Compound; Space group; Theory; Remark; ΔE_f [eV atom⁻¹]
Ta-V-Sn compound Ta2V3Sn; P6_3/mmc, No. 194; rev-vdW-DF2; doubtful: it includes the strain energy of another functional's geometry; 0.03
Y2TaBiO8; I-4m2; MACE-MPA-0 (machine-learned potential); -; -2.66
WSi3O8; C222, No. 21; SOGGA11; -; -1.85
Co12Ni3Pd; P-6m2; PET-OMat-S (machine-learned potential); -; 0.01